Pb2AlTaO6 (Fm-3m, no. 225) by LDA => hole eff. mass (directional harmonic avg.) 0.418 mₑ
CaZnAgIn (F-43m, no. 216) by PBEsol => compression modulus 59 GPa
TiCo4Au (F-43m) by LDA => magnetic moment 0.7 Bohr magnetons per atom
ZnNiH3 (Pm-3m, no. 221) by RPA@r2SCAN => formation enthalpy 0.3 eV atom⁻¹
MgCN2 (R-3m), -1% biaxial strain in the (0001) plane by PBEsol (remark: without LO-TO splitting) => highest Γ-point phonon frequency 2156 cm⁻¹
BaSr3Ca4Sn4 (Pm, no. 6) by PET-MAD-S 1.6 (machine-learned potential) => formation enthalpy -0.8 eV atom⁻¹
K2NaInI4 (P2/m, no. 10) by PBEsol => lowest ω_opt(Γ) (< 0 if imaginary) 25.79 cm⁻¹, direction-averaged optical dielectric constant 3.837, direction-averaged n(0) 1.959
NbPt2 (Fd-3m, no. 227), fixed NbCo2 cell by PBEsol => N(E) within ~0.2 eV of EF 0.747 states/eV per atom
Cs2Mg2SbBi (P4mm) by PBEsol+D3(BJ) (remark: doubtful: it includes the strain energy of another functional's geometry) => formation enthalpy -0.6 eV atom⁻¹
Bi2Sb4As3Se3 (P-1, no. 2) by PBEsol => mean interatomic distance between antimony and its 6 nearest neighbouring atoms 2.926 Å
Si3C (R-3m, no. 166) by LDA => N(E) within ~0.2 eV of EF 0.184 states/eV per atom
Ga4P3As (P3m1, no. 156) by PBEsol+D3(BJ) => lowest ω_opt(Γ) (< 0 if imaginary) 53.08 cm⁻¹
K2TaNbO6 (Imm2, no. 44), -2% (010) biaxial strain by r2SCAN (remark: doubtful: the cell's symmetry or starting geometry may have kept it from a lower structure) => mean nearest-neighbor separation 2.138 Å
YGaOSe2 (P4/nmm, no. 129) by r2SCAN => hole eff. mass (directional harmonic avg.) 0.489 mₑ
Hf2CoSn3 (Cmmm, no. 65) by LDA (VWN) => N(E) within ~0.2 eV of EF 0.857 states/eV per atom
Bi4TeSe5 (Cm, no. 8) by PET-OMat-S+D3(BJ) (machine-learned potential) => formation enthalpy -0.4 eV atom⁻¹
KBaP (F-43m) by PBEsol+D3(BJ) (remark: doubtful) => hole eff. mass (directional harmonic avg.) 1.142 mₑ
Na2AcYS4 (P2/m, no. 10) by PBEsol (remark: without LO-TO splitting) => highest Γ-point phonon frequency 269 cm⁻¹
Ca2BiSb2 (Immm, no. 71) by BEEF-vdW => lowest ω_opt(Γ) (< 0 if imaginary) 45.38 cm⁻¹
La2Rh4ZnGe3 (P-4m2, no. 115) by HSE06 => mean atomic volume 18 Å³/atom
dimolybdenum nitride (P63/mmc, no. 194) by PBEsol+DMFT => long-time d-shell moment in the paramagnet (maximum over sites) 0.132 μ_B, maximum instantaneous local moment of a d shell 1.726 μ_B, mass enhancement m*/m 1.132
SrAl4S7 (C2/c), +2% uniaxial strain along [010] by r2SCAN (remark: without LO-TO splitting) => highest Γ-point phonon frequency 523 cm⁻¹
NbSi (Fm-3m, no. 225) by sX-LDA (remark: doubtful: it includes the strain energy of another functional's geometry) => total energy with respect to the Cmcm structure 367.3 meV per atom
FrInTe2 (P63/mmc, no. 194) by PET-MAD-S 1.6 (machine-learned potential) => mean atomic volume 38 Å³/atom